Calculations on ordered Ge$_{0.5}$Si$_{0.5}$O$_2$ [Pmn2$_1$, No. 31] with GGA-PBEsol yield a lattice constant a of 2.782 Å, a lattice constant b of 8.657 Å, a lattice constant c of 4.304 Å, a density of 5.277 g/cm³, a mean distance to the nearest neighbour of 1.814 Å and a shortest distance between two atoms of 1.791 Å.
With HSE, we obtain for the (110) GeSe$_2$ surface [I$\bar{4}$2d, No. 122] (film 15.0 angstroms in thickness) an electron affinity of 4.47 eV.
Calculations on Cd substituting for Sc (site 1 of 2) in Sc3AlN4 [R-3m] (8.33% Cd) with r²SCAN yield a calculated widest gap near the Fermi level of 1.060 eV and a calculated gap between filled and empty levels of 0.000 eV.
Calculations on Ga$_6$P$_3$Sb$_2$As [C2, No. 5] with GGA-PBE (remark: doubtful: the gap is so narrow that the bands may be inverted) yield a mean electron effective mass of 0.03 electron masses.
Calculations on neutral antisite Se on the Te sublattice (SeTe) in PtSeTe [P3m1, No. 156] (simulation box of 27 atoms) with GGA-PBE yield a density of states within about 0.4 eV of the Fermi level of 0.315 states/eV per atom.
With GGA-PBEsol, we obtain for HfMn$_3$Fe$_3$Si$_5$Ge [P1, No. 1] (remark: not the ground state) a mean distance from Si to its 6 nearest neighbours of 2.448 Å.
Calculations on Cs$_2$PbSnBr$_6$ [P4/mmm, No. 123] with GGA-PBE yield a volume of 42.0 Å³ per atom.
With PET-MAD-S 1.6 (machine-learned potential), we obtain for the (110) MoReS$_2$Te$_2$ surface [Imm2, No. 44] (film 5.1 angstroms in thickness) a surface energy of 0.60 J/m².